Calculated properties

MS1 gives trigonal Al6NP4As (P3m1, trigonal) (at 8 GPa) a theoretical band gap of 0.69 eV.